InGaZnO$_{4}$ in a low-density amorphous state at 4.75 g/cm³, O atom (bonded to 1 In and 2 Ga; 3.82 Å from the defect) at an O vacancy holding one H (charge -1; as H on metal; the missing O was bonded to 2 In and 1 Zn; nearest metals Zn at 1.8 Å, In at 2.3 Å, In at 2.3 Å, Ga at 3.2 Å and Ga at 3.7 Å) / r2SCAN (remark: not checked against measurements; a learned potential made the glass; metals trap two of the electrons, and in HSE06 such forms are almost never as stable as charge +1; without the cell's charged background, about 0.2 eV higher per unit of positive charge; with the core hole its sign may differ) / initial-state oxygen 1s core-electron binding energy minus its mean value in the film without defects 0.49 eV / change in the atom's initial-state O 1s binding energy on introducing the defect -0.07 eV